* HgSr2AsSb [Cmc21]: r2SCAN+D3(BJ) (remark: doubtful: the gap is so narrow that the bands may be inverted) harmonic mean of the directional hole effective masses 0.279 m₀
* ZnLiRbTe2 [I-4m2]: r2SCAN (remark: doubtful) harmonic mean of the directional hole effective masses 0.525 m₀